{"formula": "Br/Si(100) at a coverage of 13.5 nm⁻² (substrate initially bare with p(2×2) buckled dimers)", "case": "recoil ejection of SiBr3 from the surface, kick along the outward normal to the group SiBr3 as a whole, which has 1 Si-Si bond to the surface and whose Si lies 2.04 Å below the highest atom, 1.18 nm² cell at 0 K, one trajectory after a recoil of 2.562 eV, the departing fragment being the kicked atoms with any ligands that hung on them, less any that have broken away", "xc": "r2SCAN molecular dynamics", "force pulling the departing fragment back (at 39.58 fs) [eV/Å]": 1.31, "force pulling the departing fragment back (at 83.3 fs) [eV/Å]": 1.65, "force pulling the departing fragment back (at 146.89 fs) [eV/Å]": 1.58, "force pulling the departing fragment back (at 337.68 fs) [eV/Å]": -0.21, "force pulling the departing fragment back (at 476.79 fs) [eV/Å]": 0.73, "force pulling the departing fragment back (at 596.03 fs) [eV/Å]": 0.77}